alpha-quartz silica, S_O-Mg_Si, charge -1, spin 1/2, about C1 symmetry, nucleus: O with 2 Si at 1.61 Å, 3.45 Å from the atom with the most spin by HSE06 => principal ¹⁷O hyperfine value (smallest in size) -1.51 MHz, principal ¹⁷O hyperfine value (middle in size) -1.54 MHz, principal ¹⁷O hyperfine value (largest in size) -3.74 MHz, core-polarization part of the isotropic ¹⁷O hyperfine coupling 0.39 MHz
titanium disilicide (TiSi2) in No. 63, S_i defect, at 1 bar S2, assuming no compound formation by r2SCAN+rVV10 on rescaled r2SCAN geometries (remark: not checked against measurements) => log10 of the solubility in S atoms per host atom (100 °C) -61.9, log10 of the solubility in S atoms per host atom (400 °C) -36.5, log10 of the solubility in S atoms per host atom (800 °C) -24.7
a Si dangling bond (backed by two Si and one O) near the interface of Al2O3 on Si(001), 0.6 Å into the Si from interface 1, the upper (001) face of Si against Al2O3, total charge 0, reaction: Si• + H2 → Si-H + H by RPBE (remark: one path at one site in one model; may include a change elsewhere in the stack; the same calculation in HSE06 missed its lab check) => reaction energy from separated reactants to separated products 1.40 eV
the reaction Hf(HN(CH3)2)(N(CH3)2)3(NH)* → Hf(N(CH3)2)3(NH)* + HN(CH3)2* on Hf/N-terminated HfN(100) by RPBE//rev-vdW-DF2 (remark: this method puts whole depositions too far uphill) => reaction energy (each species adsorbed separately) -0.98 eV
gaseous Hf(OtBu)3, name: tris(tert-butoxo)hafnium by binary-encounter-Bethe (BEB) theory on G0W0 levels//ωB97X-D3(BJ) (remark: not checked against measurements) => peak total electron-impact ionization cross section 45.9 Å², electron energy at the peak of the ionization cross section 74 eV
single W adatom on one pseudomorphic layer of Ru grown on Mo(110) by transition-state theory on RPBE (remark: not checked against measurements; probably depends on the cell's size; the added element's arrangement is assumed; the prefactor is assumed, and may be tenfold off) => rate per path of hopping in the easiest direction (25 °C) 15 s⁻¹, rate per path of hopping in the easiest direction (100 °C) 4100 s⁻¹, rate per path of hopping in the easiest direction (250 °C) 2.6e+06 s⁻¹, rate per path of hopping in the easiest direction (400 °C) 1e+08 s⁻¹
diamond (carbon), Hg_C defect, charge -1, spin 1/2, about C3v symmetry, nucleus: C with 3 C at 1.48 to 1.51 Å and 1 Hg at 1.92 Å, 3.12 Å from the atom with the most spin, mean of 3 alike by r2SCAN on HSE06 geometries (remark: in a test radical the isotropic part was over 25% off the all-electron value) => isotropic ¹³C hyperfine coupling a 4.81 MHz, axial ¹³C hyperfine coupling b (A∥ = a + 2b) 6.30 MHz
amorphous In-Ga-Zn oxide (In:Ga:Zn = 2:1:3), O atom (bonded to 1 In, 1 Ga and 2 Zn; 2.56 Å from the defect) at an O vacancy holding one H (charge -1; as H on metal; the missing O was bonded to 2 In and 1 Ga; nearest metals Ga at 2.0 Å, In at 2.4 Å, In at 2.4 Å, Zn at 3.1 Å and Ga at 3.1 Å) by r²SCAN (remark: such values missed their lab check; a learned potential made the glass; it may ionize in a larger cell; metals trap two of the electrons, and in HSE06 such forms are almost never as stable as charge +1; includes a lasting rearrangement of the glass) => quadrupole coupling C_Q of ¹⁷O -3.73 MHz, field-gradient asymmetry η 0.83
breakdown of CH3C already adsorbed on Si/Ti-terminated Ti5Si3(0001) into CH3* and adsorbed C by harmonic transition-state theory on r2SCAN+rVV10//rev-vdW-DF2 (remark: the same calculation in rev-vdW-DF2 missed its lab check on barriers; run without spin, with rev-vdW-DF2's change with spin added; the program warned about an electronic state; an adsorbed atom has sunk below the surface; the barrier may be far too high, as the top wasn't joined to the reactant; no saddle, as the path falls straight to the products) => log10 of the backward rate constant in s⁻¹ (300 °C, per site at unit coverages) -22.3
added Pd atom in a-SiCN:H (H content 39 at.%), q = 0, mean over supercells by r²SCAN (remark: the glass is a bond-switching model) => Bader charge of Pd (at the start of migration) -0.38 e, net spin moment (at the start of migration) 0.0 μB, distance from Pd to its nearest atom (at the start of migration) 1.69 Å, strain energy of the glass (at the start of migration) 2.27 eV
solid Cr(C16H22Si2) (C16H22Si2 has SMILES C[Si](C)(c1ccccc1)[Si](C)(C)c1ccccc1), molecular crystal in the Pnma structure, primitive cell containing 4 formula units by rev-vdW-DF2 => mean Cr-C bond length 2.144 Å, shortest intermolecular C-H contact 2.69 Å, shortest intermolecular H-H contact 2.25 Å, shortest intermolecular Si-H contact 3.36 Å
NH2- and NH-covered beta-phase Si3N4(0001) (6.0 and 6.0 per nm², respectively), C atom (in C4H12N2Sb; bonded to 3 H and N; one of 4 alike) of the adsorbed product of the step N-H* + Sb(NMe2)3 → N-Sb(NMe2)2* + HNMe2, adsorbate coverage of 0.67 per nm² by r2SCAN ΔSCF on r2SCAN+rVV10 geometries (remark: not checked against measurements; the product may have lower forms) => initial-state part of the C 1s shift (relative to C bonded to 3 H and N in gaseous Sb(NMe2)3) -0.29 eV
the gas-phase abstraction Ta(CH3O)5 + NH2 → Ta(CH3O)4(HCHO) + NH3 by PBE0-D3(BJ)//ωB97X-D3(BJ) (remark: the same calculation in ωB97M-V missed its lab check on activation energies) => activation enthalpy at 298 K (from separated reactants, doublet path) -41.0 kJ/mol
amorphous indium-zinc oxide (1:1 In:Zn), O atom (bonded to 1 In and 3 Zn; 3.42 Å from the defect) at interstitial H (charge +1; as a hydroxyl; nearest metals In at 2.4 Å, Zn at 2.4 Å, In at 2.7 Å, Zn at 2.7 Å and In at 2.7 Å) by r²SCAN (remark: such values missed their lab check; a learned potential made the glass; the sign means little, as η is near 1) => quadrupole coupling C_Q of ¹⁷O 2.51 MHz, field-gradient asymmetry η 0.99
h-BN in P63/mmc, B on N's site next to Be on B's site, at the measured lattice, charge 0, spin 1/2, about Cs symmetry, nucleus: N with 3 B at 1.44 to 1.45 Å, 3.33 Å from the atom with the most spin, mean of 2 alike by PBEsol on HSE06 geometries => isotropic ¹⁴N hyperfine coupling a 2.21 MHz, axial ¹⁴N hyperfine coupling b (A∥ = a + 2b) 0.79 MHz, quadrupole coupling eQVzz/h of ¹⁴N 0.15 MHz, net spin on the atom (in its Voronoi cell) 0.016 electrons
a shorted capacitor of polar (Pca21) Hf0.5Zr0.5O2 (001) between Ti-ended TiN(111) electrodes, 8 cation planes thick, ordered alloy, rock-salt TiN strained to fit the film, abrupt single-domain model, polarization counted from cubic fluorite, with Nb in place of the metal of the electrode's first plane at its top interface, at the bottom electrode by r2SCAN+rVV10 (remark: this method missed its lab check; includes any change in the interface's bonding) => change in the electron barrier on polarization switching (pointing away from the electrode minus toward it) 0.62 eV, effective screening length 0.050 Å